Computed values

formula & symmetry & system & functional & remark & expansion normal to the fault [Å] \\
\hline
Al3Sc & Pm-3m & SISF on (111), displaced by 1/3[-1-12], at an equibiaxial in-plane strain of 2% in tension & r2SCAN meta-GGA & rough & -0.13 \\
InN & P6_3mc & inversion boundary (IDB* model) with (10-10) boundary plane, at an electron carrier density ne of 2×10^20 cm^-3 & r2SCAN meta-GGA & - & 0.059 \\